Simulation summary

Compound	Space group	Functional	Remark	Result
CaMgAg4Se8	I-4	TM	doubtful: the average over energy may be far from the value at the Fermi level itself, and can even change the other way	electronic density of states near the Fermi level (within about 0.4 eV) 0.310 states/eV per atom
ordered In0.4Al0.6P	Imm2	PET-MAD-S 1.6 (machine-learned potential)	-	heat of formation -0.58 eV/atom
Sr2CdSi	Amm2	hybrid DFT (HSE06)	-	wavenumber of the lowest-lying optical phonon at the Brillouin zone centre (negative if imaginary) 78.30 cm-1
BaAu2Ga2	I4/mmm	HSE12s	-	atomic volume 23.6 Å^3/atom